Calculated properties

Calculations on a neutral selenium monovacancy (site 3 of 4) in B$_2$K$_2$Se$_7$ (space group P-1) (44-atom simulation cell) with HSE06 yield a largest shift of a host atom of 1.320 Å.
Calculations on a neutral native yttrium interstitial in Ga$_4$Pt$_3$RuY$_2$ (space group P-4m2) (30-atom simulation cell) with GGA-PBEsol yield a largest shift of a host atom of 1.595 Å.
With r²SCAN, we obtain for neutral helium in an interstitial position in AgCl$_6$KRu (space group P312) (27-atom simulation cell) a largest shift of a host atom of 0.082 Å.
With r²SCAN, we obtain for a neutral Sc interstitial in ScPt2Sn (space group P63/mmc) (32-atom cell) a largest shift of a host atom of 0.655 Å.
Calculations on a neutral native tin interstitial in CGe$_4$Si$_4$Sn (space group I-4m2) (50-atom simulation cell) with GGA-PBEsol yield a largest shift of a host atom of 2.789 Å.
With HSE06, we obtain for a neutral native fluorine interstitial in F$_6$LiRbSi (space group P312) (27-atom simulation cell) a largest shift of a host atom of 0.060 Å.
With r²SCAN, we obtain for a neutral aluminum antisite on the gallium site (site 4 of 4) in Al$_2$AsGa$_2$N$_3$ (space group Cm) (32-atom simulation cell) a largest shift of a host atom of 0.070 Å.
Calculations on a neutral native arsenic interstitial in As$_2$In$_7$P$_2$Sb$_3$ (space group I-4m2) (28-atom simulation cell) with r²SCAN yield a largest shift of a host atom of 1.739 Å.
With r2SCAN+D3(BJ), we obtain for a neutral native niobium interstitial in Nb$_2$S$_8$SnZr (space group P2/m) (24-atom simulation cell) a largest shift of a host atom of 0.116 Å.
With r2SCAN+rVV10, we obtain for a neutral native tantalum interstitial in MoNbSe$_8$Ta$_2$ (space group Imm2) (24-atom simulation cell) (remark: doubtful: the cells may differ in a second way, such as a distortion that only some of them made, so their differences needn't come from the stated change) a largest shift of a host atom of 3.246 Å.
Calculations on neutral oxygen in an interstitial position in BCoNSc (space group P4/nmm) (32-atom simulation cell) with GGA-PBEsol yield a largest shift of a host atom of 0.574 Å.
Calculations on neutral krypton in an interstitial position in Mg$_3$Zr (space group P4/mmm) (48-atom simulation cell) with r²SCAN yield a largest shift of a host atom of 1.315 Å.
Calculations on a neutral native antimony interstitial in HS$_2$Sb (space group P-1) (32-atom simulation cell) with r2SCAN+D3(BJ) yield a largest shift of a host atom of 0.677 Å.
Calculations on a neutral oxygen monovacancy (next to 2 Co and 1 Ni) in Co$_3$NiO$_8$ (space group R-3m) (24-atom simulation cell) with r2SCAN+rVV10 (remark: doubtful: the cells may differ in a second way, such as a distortion that only some of them made, so their differences needn't come from the stated change) yield a largest shift of a host atom of 0.100 Å.
Calculations on neutral silver in an interstitial position in PdSiZr (space group Pnma) (24-atom simulation cell) with r²SCAN yield a largest shift of a host atom of 0.449 Å.
Calculations on a neutral B interstitial in AlB2-type HfB2 (space group P6/mmm) (24-atom cell) with r²SCAN yield a largest shift of a host atom of 0.701 Å.
Calculations on neutral lithium in an interstitial position in AlBr$_4$ (space group P-1) (30-atom simulation cell) with r2SCAN+D3(BJ) yield a largest shift of a host atom of 0.943 Å.
With r²SCAN, we obtain for a neutral As interstitial in Ta3As (space group P1) (32-atom cell) (remark: doubtful: a label or description may not fit the structure that was computed) a largest shift of a host atom of 2.923 Å.
With r²SCAN, we obtain for a neutral C interstitial in Ti3Ta2Ge3 (space group P63/mcm) (32-atom cell) a largest shift of a host atom of 0.197 Å.
Calculations on neutral carbon in an interstitial position in N$_2$SSbTi$_4$ (space group P-6m2) (32-atom simulation cell) with r²SCAN yield a largest shift of a host atom of 0.278 Å.
Calculations on a neutral Nb vacancy (site 1 of 3) in Nb10Ge7 (space group P-31m) (34-atom cell) with r²SCAN yield a largest shift of a host atom of 0.101 Å.
With r²SCAN, we obtain for neutral lithium in an interstitial position in C$_5$NbSi$_4$ (space group P3m1) (70-atom simulation cell) a largest shift of a host atom of 0.140 Å.
Calculations on a neutral native iron interstitial in Fe$_2$O$_4$Y (space group C2/m) (28-atom simulation cell) with r²SCAN yield a largest shift of a host atom of 0.398 Å.
With HSE06, we obtain for a neutral native gallium interstitial in CsGaS$_3$ (space group P2$_1$/c) (40-atom simulation cell) a largest shift of a host atom of 1.054 Å.